{"compound": "Hf0.5Zr0.5O2 in the tetragonal P42/nmc structure with Ga replacing 6.25% of the cations and F replacing 3.12% of the anions", "system": "stress-free, one quasi-random Hf15Zr15Ga2O62F2 cell", "method": "LDA", "remark": "not checked against measurements; the cell is held, and may deform if free", "mean optical dielectric constant": 5.24}
{"compound": "polar orthorhombic (Pca21) HfO2 with Gd on 6.25% of the cation sites and F on 3.12% of the anion sites", "system": "stress-free, one quasi-random Hf30Gd2O62F2 cell", "method": "GGA-PBEsol", "remark": "not checked against measurements", "mean optical dielectric constant": 5.03}